Compound  Space group  System  Functional  Remark  Energy of substitution [eV]
Nb₃AsTe₃  P6₃/m, hexagonal  point defect Se(Te), 1 in 18  HSE  -  -0.64
Li₂CaHfF₈  I4̄, tetragonal  point defect Cl(F) (next to 1 Hf and 1 Li), 1 in 32  SevenNet-0 (machine-learned potential)  -  2.91
pyrite-type GeN₂  -  point defect Cl(Ge), 1 in 8  r²SCAN  -  8.14
Ca₂Pt₃AuGe₄  C222, orthorhombic  point defect In(Ge) (site 1 of 3), 1 in 12  BEEF-vdW  doubtful: it includes the strain energy of another functional's geometry  0.14